MnCoPt3Ni3 (P-4m2), neutral antisite Pt on the Co sublattice, 32 atoms/cell
functional: DFT-LDA
mean outward shift of the defect site's first shell of neighbours: 0.045 Å
largest shift of a host atom: 0.065 Å

Ga4PN2As (Pmm2)
functional: MACE-MPA-0 (machine-learned potential)
volume: 16.6 Å³/atom

NiZnS4 (P21/c)
functional: MACE-MPA-0 (machine-learned potential)
lowest optical phonon at the zone centre (negative if imaginary): 86.11 cm⁻¹

PtSeTe (P3m1), (11-20) surface plane, d_slab = 3.9 Å
functional: PW91
computed smallest direct gap: 0.739 eV